Simulation summary

CoAl (Pm-3m), in tension along [110], other stresses relaxed; r2SCAN (remark: run without spin, though a magnetic state lies lower at the highest stress); interatomic distance of the most elongated Co-Al neighbor pair at 0% strain in tension: 2.442 Å; interatomic distance of the most elongated Co-Al neighbor pair at 1% strain in tension: 2.456 Å; interatomic distance of the most elongated Co-Al neighbor pair at 2.5% strain in tension: 2.477 Å; interatomic distance of the most elongated Co-Al neighbor pair at 5% strain in tension: 2.514 Å; interatomic distance of the most elongated Co-Al neighbor pair at 7.5% strain in tension: 2.552 Å; interatomic distance of the most elongated Co-Al neighbor pair at 10% strain in tension: 2.591 Å